DFT results

Task: estimate the r2SCAN result for Ho₃Cu₄Ge₄ in Immm, #71.
Answer: ΔH_f -0.70 eV atom⁻¹

Task: estimate the r2SCAN result for Ba₅Bi₃O in Fmmm, #69.
Answer: ΔH_f -1.57 eV atom⁻¹

Q: What does r2SCAN give for ScRu6P4 in P-6m2?
A: The ΔH_f is -0.79 eV atom⁻¹.

Q: What does r2SCAN+U give for Cs₂VF₆ in Cmcm, #63?
A: The ΔH_f is -3.18 eV atom⁻¹.

Task: estimate the r2SCAN result for Ba₄Ag₃In in Pmm2, #25.
Answer: ΔH_f -0.32 eV atom⁻¹

Q: What does r2SCANh give for MgZnSnO₄ in Imma, #74?
A: The ΔH_f is -2.14 eV atom⁻¹.

Q: What does r2SCAN give for Sr₃NiIrO₆ in R-3c, #167?
A: The ΔH_f is -2.17 eV atom⁻¹.

Task: estimate the r2SCAN+rVV10 result for Mg₂CdTe₃ in Imm2, #44.
Answer: ΔH_f -0.86 eV atom⁻¹

Task: estimate the r2SCAN result for Ag₂CdZn₃In₂S₈ in P1, #1.
Answer: ΔH_f -0.74 eV atom⁻¹

Task: estimate the r2SCAN result for Tl2TeS3 in Pnma.
Answer: ΔH_f -0.28 eV atom⁻¹

Task: estimate the r2SCAN result for Li₃Ir in Pnma, #62.
Answer: ΔH_f -0.14 eV atom⁻¹

Task: estimate the r2SCAN result for Ba2La2MgTi3O12 in P1.
Answer: ΔH_f -3.47 eV atom⁻¹

Task: estimate the r2SCAN result for SrGeTeO₆ in P312, #149.
Answer: ΔH_f -1.99 eV atom⁻¹

Q: What does r2SCAN give for LaRh₃P in I4mm, #107?
A: The ΔH_f is -0.98 eV atom⁻¹.

Q: What does r2SCAN+rVV10 give for MnGa₂ in P-1, #2?
A: The ΔH_f is -0.12 eV atom⁻¹.

Q: What does r2SCAN give for Sc₂InAl₂ in Cmmm, #65?
A: The ΔH_f is -0.52 eV atom⁻¹.

Q: What does r2SCAN give for Sc₃AlB₄ in Pmmm, #47?
A: The ΔH_f is -0.76 eV atom⁻¹.

Q: What does r2SCAN give for Zr₆CN₅ in C2/m, #12?
A: The ΔH_f is -1.81 eV atom⁻¹.

Q: What does r2SCAN+rVV10 give for wurtzite LiBr in P63mc?
A: The ΔH_f is -1.72 eV atom⁻¹.
In the lab, LiBr (Fm-3m) shows a formation enthalpy of -83.7 kcal/mol, or -1.81 eV/atom (single crystal, 298 K).

Task: estimate the r2SCAN result for rocksaline MgMoN₂.
Answer: ΔH_f -1.04 eV atom⁻¹

Task: estimate the HSE06 result for Bi3MoO7 in C2.
Answer: ΔH_f -1.37 eV atom⁻¹

Q: What does r2SCANh give for Li3Nb7O19 in P63/m?
A: The ΔH_f is -2.78 eV atom⁻¹.

Q: What does r2SCAN give for stannite Cu2CdSiTe4 in I-42m?
A: The ΔH_f is -0.23 eV atom⁻¹.

Q: What does PBEsol give for C40 CrSi2 in P6222?
A: The ΔH_f is -0.47 eV atom⁻¹.
When CrSi2 (P6222) is measured, the formation enthalpy is -100.5 kJ/mol, or -0.3472 eV/atom (hexagonal, 298 K).

Q: What does r2SCAN+rVV10 give for In2Se2S in I41md?
A: The ΔH_f is -0.62 eV atom⁻¹.

Task: estimate the r2SCAN result for PbAu₃O₆ in C2/m, #12.
Answer: ΔH_f -0.40 eV atom⁻¹

Task: estimate the r2SCAN+U result for CuZnMoO₅ in C2/m, #12.
Answer: ΔH_f -1.57 eV atom⁻¹

Q: What does r2SCAN give for Mg2RhSi in P63/mmc?
A: The ΔH_f is -0.58 eV atom⁻¹.

Task: estimate the r2SCAN result for GaMoO₂ in P2/c, #13.
Answer: ΔH_f -1.44 eV atom⁻¹

Task: estimate the r2SCANh result for Sr₂P₂S₆ in P2₁/c, #14.
Answer: ΔH_f -1.35 eV atom⁻¹

Task: estimate the r2SCAN+U result for Ba₂CaRhV₂F₁₄ in C2/c, #15.
Answer: ΔH_f -3.43 eV atom⁻¹

Task: estimate the r2SCAN+rVV10 result for Rb2GeF6 in P63mc.
Answer: ΔH_f -3.05 eV atom⁻¹